transition-state theory on optB88-vdW//r2SCAN+rVV10 gives the reaction [C2H5S]* + Hf(NMe2)4 → NMe2* + [C2H5S]Hf(NMe2)3 (Hf(NMe2)4 = tetrakis(dimethylamido)hafnium) at a full inhibitor layer of ethanethiol (bound by EtSH → C2H5S* + ½ H2; 6.3 per nm²) on clean ruthenium (0001) surface (at a gas pressure of 10 Pa, in a 1.57 nm² simulation cell) (remark: not checked against measurements; an inhibitor lifts off the surface, over an unknown barrier; from a constrained structure, not a true saddle; the final products' energy is unknown; with estimated vibrations) a log10 of net reaction events per site per second at 150 °C, disregarding competing reactions of -50.5, a log10 of net reaction events per site per second at 250 °C, disregarding competing reactions of -42.1 and a log10 of net reaction events per site per second at 350 °C, disregarding competing reactions of -36.4. r²SCAN gives a freestanding 0.76 nm thick membrane with (100) surface orientation, made of metallic rhodium in #225 (4 layers of atoms, upper face decorated with ordered oxygen adatoms at an areal density of 6.9 nm⁻²) a perpendicular offset Δz of O above the highest-lying atom of the film of 0.98 Å and a minimum distance between adsorbed O and its nearest Rh neighbor of 2.14 Å. LAK predicts that interstitial O in an W(110)-electroded amorphous Al₂O₃ stack with an areal O excess of 6.2 nm⁻² (8.6 Å from the outermost electrode plane at interface 1, in a-Al₂O₃, 8.8×10¹³ cm⁻²) (remark: one site in one model; unstable Bader basins) has a change in the electrode's Bader electron count caused by the defect of -1.00 and a q_B(O), the net Bader charge of -1.71 e. vdW-DF2 predicts that GaMe3 adsorbed on Mo(110), with half a layer of O in threefold hollows (2×1) (coverage 0.89 per nm², reacted: split into GaC2H6 (on O) and CH3 (on Mo), 1 Ga-C bond opened) (remark: not checked against measurements; other products may be lower) has a reactive chemisorption energy, gas-phase reference (negative = exothermic) of -1.10 eV. rev-vdW-DF2 predicts that Zn(C₂H₅) on the (111) surface of nickel has a nearest-neighbour Zn_ads–Ni_surf distance of 2.47 Å, an intra-adsorbate Zn–C bond length of 1.97 Å, an intra-adsorbate C–H bond length of 1.10 Å and a d(C–C) in the adsorbate of 1.53 Å. r2SCAN+rVV10 gives Ti2 cluster on W(110) (most favorable adsorption geometry found, cluster unreacted with the surface) (remark: this method missed its lab check) an E_b = [n E_adatom/slab − E_cluster/slab − (n − 1) E_slab]/n of 0.01 eV, an energy required to detach a single atom from the cluster onto the bare surface as an isolated adatom of 0.03 eV, an energy per atom relative to the bulk metal of -0.28 eV and an E_b/n relative to isolated gas-phase atoms (positive = bound) of 5.16 eV. r²SCAN predicts that an O atom (bonded to 1 In, 1 Ga and 1 Zn; 2.84 Å from the defect) at interstitial H (charge -1; as H on metal; nearest metals Zn at 1.7 Å, Zn at 1.9 Å, In at 2.2 Å, Ga at 2.7 Å and Ga at 3.1 Å) in amorphous InGaZnO4 (cooled at 3 K/ps) (remark: not checked against measurements; a learned potential made the glass; usually not the lowest form at this charge; includes a lasting rearrangement of the glass; without the cell's charged background, about 0.2 eV higher per unit of positive charge; with the core hole its sign may differ) has an initial-state O 1s core-level shift (CLS) from the mean O binding energy in the defect-free film of -0.13 eV and an initial-state O 1s core-level binding energy shift relative to the same atom in the defect-free structure of 0.01 eV. ωB97M-V//ωB97X-D3(BJ) gives the gas-phase reaction Ru(chd)(CO)2 + Si(OH)(OSiH3)3 → RuH(OSi(OSiH3)3)(chd)(CO)2 (second reactant: a molecular model of a lone silanol; surface modeled: silica; chd: 1,3-cyclohexadiene) (remark: not checked against measurements; part of the path wasn't followed, so the barrier may be higher) an activation enthalpy ΔH‡ at 298 K for the singlet pathway from isolated reactants of 54.2 kJ mol⁻¹. B3LYP-D4/C-PCM gives the aqueous cleavage of the Si-Si bond of SiH2(OH)-SiH2BH3⁻ (a cluster model of boron-doped silicon) by HF2⁻ (3 further explicit waters, etchant at 1 mol/L, associative path) (remark: this method missed its lab check; continuum solvation is poor at so high a charge) a ΔG at 25 °C from the lower to the upper of the two points defining the ωB97M-V barrier of 153.5 kJ mol⁻¹. ωB97X-D3(BJ) predicts that gaseous AlMe(OSiMe3) (name: methyl(trimethylsiloxo)aluminium) has a zero-point vibrational energy of 4.117 eV. DD-PBE0 on HSE06 geometries gives the v_Si-v_C associate in 4H-carborundum (4H polytype, charge -1, spin 1/2, on the quasi-cubic site of C and the quasi-cubic site of Si, about Cs symmetry, nucleus: Si with 4 C at 1.81 to 1.91 Å, 3.67 Å from the atom with the most spin, mean of 2 alike) a N↑ − N↓ in the atom's Voronoi cell of 0.002 electrons. HSE06 on r2SCAN geometries predicts that a Ga atom (bonded to 4 O; 3.50 Å from the defect) at interstitial H (charge -1; as a hydroxyl; nearest metals Ga at 2.3 Å, Ga at 2.4 Å, Ga at 2.4 Å, Ga at 2.9 Å and Ga at 3.0 Å) in a-Ga-Zn-O (cation ratio Ga:Zn = 5:1) (remark: such values missed their lab check; a learned potential made the glass; metals trap two of the electrons, and in HSE06 such forms are almost never as stable as charge +1) has a ⁷¹Ga quadrupolar coupling constant C_Q of 34.9 MHz. r2SCAN+rVV10 predicts that the reaction Si-N + CH3OH → Si-OCH3 + H-N of one molecule with one Si-N bond in a-SiCN:H with 39 at.% H (modeled as Si₃₆N₂₂C₂₈H₅₄) (for a single typical 1.76 Å bond, target Si 4-fold coordinated by N, leaving N attached to 1 H and 2 Si at 112° and 113° to the bond) (remark: the glass is a bond-switching model; the highest of 2 saddles) has a zero-point energy correction to the transition-state energy relative to the free gas and the empty glass of 0.11 eV. r²SCAN gives the (110) surface of PbTe in Fm-3m (16.2 Å slab, with a stepped cut in a cell of 6.54 × 9.24 Å, for the Pb atom 0.28 Å below the outermost atom) a partial charge from Bader analysis of 0.71 e and a shortest lead-tellurium distance of 3.032 Å. PBE0-D3(BJ) predicts that gaseous [TaEt5]2 has a dipole moment of 0.06 D, a HOMO eigenvalue of -6.35 eV, a calculated frontier orbital energy gap of 5.19 eV, a zero-point correction of 1685.3 kJ mol⁻¹, a S⦵(298 K) of 993 J/(mol K) and a harmonic IR peak position of the most intense band of 3030 cm⁻¹. ωB97X-D3(BJ) gives the gas-phase oxidative addition Rh(C2H4)(acac) + NH3 → RhH(C2H4)(acac)(NH2) (acac: acetylacetonate) an interatomic distance of the former N–H bond in the product of 2.73 Å, a BO_Mayer(N–H) of the broken bond in the product of 0.04, a product Rh-N bond length (bond formed by the reaction) of 1.93 Å, a Mayer bond order (MBO) of the newly formed Rh–N bond in the product of 1.04, a product Rh-H bond length (bond formed by the reaction) of 1.50 Å and a Mayer bond order (MBO) of the newly formed Rh–H bond in the product of 0.93. optB88-vdW//rev-vdW-DF2 gives CH₃CH(CH₃)NHCCH* on Co/Si-terminated CoSi(100) (remark: the same calculation in rev-vdW-DF2 missed its lab check on binding energies) a ΔG_ads (harmonic approximation, 200 °C, 10 Pa) of -1.34 eV, a ΔG_ads (harmonic approximation, 300 °C, 10 Pa) of -1.04 eV and a ΔG_ads (harmonic approximation, 400 °C, 10 Pa) of -0.74 eV. r2SCAN with semicore states predicts that a Zn atom (bonded to 4 O at 1.91 to 2.06 Å) in a-In-Zn-O (cation ratio In:Zn = 1:3) (quenched sample no. 1, free of defects) (remark: such values missed their lab check; a learned potential made the glass) has an electric quadrupole interaction constant C_Q(⁶⁷Zn) of -22.5 MHz. PBEsol (partly with r2SCAN force constants) + T-matrix and Boltzmann transport gives Hf on Ga's site in wurtzite GaN in P63mc (charge +1, no free-carrier scattering, averaged over directions) (remark: the same calculation in r2SCAN missed its lab check on dopants that give free carriers; the defect's scattering is probably a little low; from a small supercell, whose images affect the defect strongly) a defect concentration giving Δκ_L/κ_L,0 = −10% at 300 K of 4.9e+18 cm^-3 and a defect concentration giving Δκ_L/κ_L,0 = −50% at 300 K of 7.6e+19 cm^-3. PBEsol ΔSCF on r2SCAN+rVV10 geometries predicts that a Nb atom (in Cl2Nb; bonded to 2 Cl, and to 3 Si of the surface) of reacted NbCl5 (split into Cl2Nb (on Si) and 3 × Cl (on Si)) on clean Si(100)-p(2×2) surface with asymmetric dimers (coverage 0.85 × 10¹⁴ cm⁻²) (remark: not checked against measurements; other products may be lower; less sure, as electrons probably drifted into a level that the hole pulls down; less sure for a transition metal in a compound) has a Nb 3d5/2 chemical shift referenced to the niobium atom bonded to 5 Cl in the free NbCl₅ molecule of -4.91 eV. r2SCAN+rVV10 predicts that a top Sc atom (originally bonded to 5 F) carrying 1 Cl (the surface has 1 F fewer) on ScF₃(100) at its fivefold site (1.62 nm² surface cell) has a Bader atomic charge of Sc of 2.26 e, an outward shift of the Sc atom of 0.00 Å, a bond length from the Sc atom to its nearest bonded surface atom of 1.98 Å and a no. of Sc-surface bonds left of 5. binary-encounter-Bethe (BEB) theory on Hartree-Fock orbitals with an ωB97M-V threshold predicts that gaseous Pd(PF3) (name: (trifluorophosphine)palladium) (remark: not checked against measurements; Hartree-Fock's electronic state may differ from DFT's) has a 10 eV total electron ionisation (EI) cross-section of 0.144 Å², a 12 eV total electron ionisation (EI) cross-section of 0.594 Å², a 15 eV total electron ionisation (EI) cross-section of 1.61 Å², a 20 eV total electron ionisation (EI) cross-section of 3.26 Å², a 30 eV total electron ionisation (EI) cross-section of 6.37 Å² and a 50 eV total electron ionisation (EI) cross-section of 9.46 Å². r2SCAN with HSE06 band edges gives an Au_Hf center in ordered Hf₀.₅Zr₀.₅O₂ in #2 (ordered phase of the alloy, optimal growth conditions for incorporation, chemical potentials of 0 eV (Au) and -9.21 eV (Hf) relative to their elemental references) (remark: not checked against measurements) a formation energy (charge +1, Fermi level at VBM) of 2.22 eV, a formation energy (charge 0, Fermi level at VBM) of 3.95 eV, a formation energy (charge -1, Fermi level at VBM) of 5.16 eV, a formation energy (charge -2, Fermi level at VBM) of 8.45 eV, a formation energy (charge -3, Fermi level at VBM) of 11.87 eV and a formation energy (E_F = E_g/2) of 2.47 eV. r2SCAN+rVV10 with HSE06 band edges predicts that a Cr_Sn center in α-stannous oxide (remark: a further charge may be stable; this method missed its lab check) has a sole stable charge state of 0.00 e.